DFT results

C$_{6}$H$_{13}$FO$_{5}$ (P2$_{1}$, No. 4)
functional: r2SCAN+rVV10 shifted to the HSE06 gap
n$_{∞}$: 1.56
high-frequency dielectric constant ε$_{∞}$: 2.43
real part of the complex refractive index at 589 nm: 1.57
zero-frequency electronic birefringence Δn(0): 0.027
Δn(589 nm): 0.027
V-number: 82

FePdBr4 (I-4)
functional: r2SCAN+U+rVV10
shortest Pd–Br bond length: 2.46 Å
shortest Fe–Br bond length: 2.48 Å

PtBe$_{5}$ (F$\bar{4}$3m, No. 216)
functional: HSE
theoretical minimum direct band gap: 1.07 eV
theoretical electronic band gap E$_{g}$ with SOC included: 0.32 eV
theoretical smallest direct gap including spin–orbit coupling (SOC): 0.97 eV

Ca$_{3}$Y$_{2}$UAs$_{6}$ (C2/m, No. 12)
functional: r2SCAN+rVV10
ΔH$_{f}$: -1.45 eV/atom